Computed values

When NaMgAsO$_{4}$ [I$\bar{4}$, no. 82] (at 5 GPa) is calculated with HSE06, the calculated E$_{g}$ (direct) is 6.454 eV.

We ran LDA on Y$_{2}$WN$_{4}$ [Fddd, no. 70] and found that its formation energy from the elements is -1.52 eV atom⁻¹.

We ran PBEsol on ZnPbP$_{2}$ [I$\bar{4}$2d, no. 122] and found that its formation energy from the elements is 0.03 eV atom⁻¹.

We ran LDA on Cr$_{2}$Co [Fd$\bar{3}$m, no. 227] (-0.5% biaxial strain in the (111) plane) (remark: doubtful: the average over energy may be far from the value at the Fermi level itself, and can even change the other way) and found that its electronic density of states near the Fermi level (within about 0.2 eV) is 1.051 states/eV per atom.

When Ba2SnS3 [P-3m1] is calculated with LDA, the orientationally averaged effective hole mass (harmonic average) is 1.462 m_0, the isotropic shear modulus μ (Hill approximation) is 26.98 GPa, the VRH-averaged elastic modulus E is 69.55 GPa, the single-crystal elastic constant C11 is 87.77 GPa and the single-crystal elastic constant C12 is 30.84 GPa.

When Ba$_{4}$CdTe$_{5}$ [I4/mmm, no. 139] (on the lattice of Ba4SrTe5) is calculated with HSE06, the average nearest-neighbor distance ⟨d$_{NN}$⟩ is 3.326 angstrom and the average distance from the Cd site to its 6 nearest neighbors is 3.372 angstrom.

We ran r2SCAN on Cd2HfO4 [Cmmm] and found that its electron effective mass is 0.28 m_0.

We ran PBEsol on ScIn$_{2}$YN$_{4}$ [C2/m, no. 12] (remark: without LO-TO splitting) and found that its highest-frequency Γ mode without LO–TO splitting is 578 1/cm.

We ran HSE06 on Rb2ZrI6 [Fm-3m] and found that its cell volume per atom is 45.2 Å^3/atom.

We ran LDA on MoSnS$_{2}$Se$_{2}$ [Pm, no. 6] and found that its calculated VBM–CBM gap is 0.00 eV.

When LiNbRhTl [F$\bar{4}$3m, no. 216] is calculated with WC, the orientationally averaged effective hole mass (harmonic average) is 0.306 m_0.

We ran r2SCAN+D3(BJ)-ATM on Mg2TaN3 [C2/m] and found that its orientationally averaged effective hole mass (harmonic average) is 0.517 m_0.